compound & symmetry & system & theory & result & experiment \\
\hline
lithium copper aluminum silicide Li2CuAlSi2 & P-4m2 & spin-orbit: if heavy & isotropic Eliashberg theory in r2SCAN & isotropic Eliashberg Tc 0.1 K & - \\
ZnSb2O4 & P42/mbc & - & r2SCAN with independent particles and HSE06's gap & V-number 19.1; polarization-dependent absorption edge shift 0.10 eV; ε∞ (IPA) 4.32; photovoltaic efficiency limit for an absorber thickness of 500 nm 0.2 %; abs. coeff. (589 nm) 0.00 per μm & - \\
Zr3B2N2 & P-6m2 & - & r2SCAN & magnetization M 0.0 μ_B/atom & - \\
Sr2Mn2OSe2F2 & I4/mmm & - & Boltzmann equation in the hybrid HSE06 & wave-like tunneling fraction of κL at 300 K from the Boltzmann transport equation with HSE06 14.16 %; mode-averaged phonon linewidth normalized by frequency at 300 K with the HSE06 hybrid functional 5.2 % & - \\
yttrium rhodium oxide YRh3O6 & C2/m & - & HSE06 & calculated smallest valence-to-conduction band separation at the same k-point 3.43 eV & - \\
calcium nickel fluoride CaNi8F24 & R32 & - & r2SCAN & maximum magnetic moment on an individual atom 1.19 μB; spontaneous magnetization 0.30 T; magnitude of the spin polarisation P at the Fermi energy 100 %; E(lowest non-FM order) − E(FM) 47 meV per magnetic atom & - \\
molybdenum oxide MoO3 & P4mm & - & r2SCAN+rVV10 & calculated band-gap energy 0.2 eV & MoO3 (orthorhombic layer structure, Pbnm, Pnma): band gap 3.05 eV (298 K) \\
Li-La-Lu-Pd compound LiLa2Lu5Pd4 & P4/mmm & - & r2SCAN & shear modulus G 28 GPa; modulus of elasticity in tension 71 GPa & - \\